DFT results

According to r2SCAN+rVV10, a bilayer of H-MoSeTe (Se-Mo-Te from the bottom) on H-MoSeTe (Te-Mo-Se from the bottom) with its upper layer shifted 1/6 of the cell's long diagonal from AbA AbA stacking (sites lettered from the bottom, anions in capitals, AbA BcB is at 1/3) (remark: not checked against measurements) has a ΔE relative to AbA BcB stacking of 54.89 meV per unit cell, a vdW gap d_vdW (atomic plane to atomic plane) of 3.558 Å and a dipole potential step (upper vacuum relative to lower vacuum) of -11.2 mV.